Computed values

Ti2VCl6 (titanium vanadium chloride) [C2/m] by r2SCAN+U+rVV10 => electron occupation of the 3d subshell per titanium atom 2.7, occupied Ti 3d band center relative to the valence band maximum -1.44 eV, electron occupation of the 3d subshell per vanadium atom 3.6, occupied V 3d band center relative to the valence band maximum -1.63 eV, electron occupation of the 3p subshell per chlorine atom 5.5, occupied Cl 3p band center relative to the valence band maximum -4.61 eV